Computed values

monoclinic BeHgS2 (space group Cm), (001) plane strained biaxially by -0.75%; DFT-PBEsol; volume 18.7 Å³ per atom
cubic CaLaAuIn (space group F-43m); SOGGA; volume 26.2 Å³ per atom